DFT results

* amorphous SiO2 with one OH group to six Si (modelled as Si36O75H6), reaction Si-O + HCl → Si-Cl + H-O of one molecule with one Si-O bond, at one 1.64 Å bond picked as typical, with the attacked Si bonded to 4 O, and the leaving O to 2 Si at an angle of 132° to the bond, with the molecule beside it, before it reacts: r²SCAN+rVV10 (remark: the glass is a bond-switching model) distance between the attacked Si and the leaving O 1.62 Å, distance of the molecule's chlorine atom from the attacked silicon atom 4.90 Å, distance between the Cl of the molecule and the transferred H 1.29 Å, O···H distance (leaving atom to transferred atom) 6.55 Å
* Mo(CH3)Cl4 adsorbed on Mo(321): r²SCAN+rVV10//rev-vdW-DF2 (remark: the same calculation in rev-vdW-DF2 missed its lab check; some starts fell apart, so it may be short-lived) formation energy (reference phases: Mo(s), CH4(g), HCl(g), H2(g)) -6.14 eV
* HfO2 (monoclinic, (001) orientation) on SiO2 (amorphous), O atom (bonded to 4 Hf at 2.12 to 2.63 Å; 2.6 Å from the defect's centre; 2.6 Å into the monoclinic HfO2 from the interface) at an O vacancy (charge -1; spin moment 1 μB; 1.5 Å into the monoclinic HfO2 from the interface) in a stack: PBEsol ΔSCF on HSE06 geometries (remark: atoms' shifts narrowly missed their lab check; one small model of the interface) initial-state contribution to the O 1s core-level shift relative to the average line inside defect-free monoclinic HfO2 0.11 eV, final-state relaxation contribution to the O 1s BE shift relative to the average for atoms inside pristine monoclinic HfO2 -0.17 eV
* Ru2Al3 in I4/mmm, Co on Al's site, the 4e Al site: DFT-PBEsol μ_Co of the defect atom (local, > 0 if aligned with the cell moment) 1.47 Bohr magnetons